First-principles data

Li2ZnSiS4 in I-4 by r²SCAN+rVV10 => density 2.56 g/cm3, decomposition energy ΔEd (compound minus competing phases) -24 meV atom⁻¹, E_coh 3.93 eV/atom
In₃Se₂ in R-3m, no. 166 by r²SCAN+rVV10 => density 6.34 g/cm3, decomposition energy ΔEd (compound minus competing phases) 40 meV atom⁻¹, E_coh 3.15 eV/atom, DOS(EF) 0.23 per eV per atom
Nd2Zn2In3 in Cmcm by DFT (r2SCAN) => density 7.42 g/cm3, decomposition energy ΔEd (compound minus competing phases) 36 meV atom⁻¹, DOS(EF) 0.29 per eV per atom
KSrN4 in C2/m by r²SCAN+rVV10 => density 3.09 g/cm3, decomposition energy ΔEd (compound minus competing phases) 25 meV atom⁻¹, E_coh 4.15 eV/atom, DOS(EF) 0.23 per eV per atom
MgGa₂SiN₄ in I-42m, no. 121 by r²SCAN+rVV10 => density 4.72 g/cm3, decomposition energy ΔEd (compound minus competing phases) 29 meV atom⁻¹, E_coh 5.02 eV/atom
Zn₂GeTe₄ in I-4, no. 82 by DFT (r2SCAN) => density 5.59 g/cm3, decomposition energy ΔEd (compound minus competing phases) 15 meV atom⁻¹, E_coh 2.60 eV/atom
ordered HgSe₀.₇₅S₀.₂₅ in P-4m2, no. 115 by DFT (r2SCAN) => density 7.77 g/cm3, decomposition energy ΔEd (compound minus competing phases) 15 meV atom⁻¹, E_coh 1.79 eV/atom, DOS(EF) 0.01 per eV per atom
MgZr4N5 in R-3m by DFT (r2SCAN) => density 6.45 g/cm3, decomposition energy ΔEd (compound minus competing phases) 42 meV atom⁻¹, E_coh 6.64 eV/atom, DOS(EF) 0.25 per eV per atom